BaMgAg2 (R-3m) by hybrid DFT (HSE06) (remark: without LO-TO splitting) => ω_max(Γ) 222 cm^-1
In₄Al₃As₂Sb₅ (R3m, #160) by BEEF-vdW (remark: without LO-TO splitting) => ω_max(Γ) 333 cm^-1
IrPt3 (Pm-3m) by DFT (r2SCAN) => near-Fermi-level density of states (DOS, window half-width ≈ 0.2 eV) 1.434 states/eV per atom, direction-averaged Drude plasma frequency 8.253 eV, mean ρ_0 × λ over crystal directions 4.171 10⁻¹⁶ Ω m²
silica (P6₃22, #182), +0.8% uniaxial strain along [0001] by SCAN+rVV10 => E(ε) − E(0) 0.720 meV per atom, stress along the uniaxial loading direction (positive for tension) 1.955 GPa
Pd₂Pt₂Al (C2/m, #12) by vdW-DF-C09 => near-Fermi-level density of states (DOS, window half-width ≈ 0.2 eV) 0.777 states/eV per atom
HfV₂C₂ (Immm, #71) by DFT-PBEsol => average volume per atom 11.8 Å3/atom
MgAgInGa (Cm) by DFT (r2SCAN) => near-Fermi-level density of states (DOS, window half-width ≈ 0.2 eV) 0.253 states/eV per atom, ⟨v_F⟩ 10.51 10⁵ m/s, direction-averaged Drude plasma frequency 6.212 eV, mean ρ_0 × λ over crystal directions 14.41 10⁻¹⁶ Ω m²
GaAl₃P₃As (Pmm2, #25) by DFT (r2SCAN) => theoretical E_g (direct) 1.862 eV